With r2SCAN+D3(BJ), we obtain for ordered TiTe0.25S0.25Se1.5 (Pm) a heat of formation of -1.3 eV/atom. Calculations on the strontium lead tin oxide Sr3Pb3Sn2O2 (R-3m) (m/n superlattice, m = 1, n = 1) with r2SCAN+rVV10 (remark: doubtful: it includes the strain energy of another functional's geometry) yield a heat of formation of -1.1 eV/atom. With optB88-vdW, we obtain for the zinc vanadium sulfide Zn2VS4 (I-4) an atomic volume of 21 Å3/atom. Calculations on the Pd-Pt-Ru compound Pd5Pt5Ru2 (Pmma) (m/n superlattice, m = 2, n = 2) with DFT-r2SCAN yield a D(E) averaged from about 0.4 eV below to about 0.4 eV above E_F of 1.442 states/eV per atom. With DFT (LDA), we obtain for dimagnesium tricarbide (C2/m) (remark: doubtful: it includes the strain energy of another functional's geometry) a heat of formation of 0.2 eV/atom. When Mg2C3 (Pnnm) is measured, the formation enthalpy is 79.5 kJ/mol (298 K). With DFT-r2SCAN, we obtain for the Hf-Nb-Mn compound HfNbMn2 (P4/mmm) a total magnetic moment per atom of 0.1 μ_B/atom. With PET-MAD-S 1.6 (machine-learned potential), we obtain for HfSiC2 (Pmc21) an atomic volume of 13 Å3/atom. With rVV10, we obtain for tantalum(IV) selenide (R-3m) a heat of formation of -0.7 eV/atom.